Calculated properties

Calculations on CdTe with PBE yield a calculated E$_{gap}$ of 0.59 eV. Measurements on it find a band gap of 1.45 eV (cubic).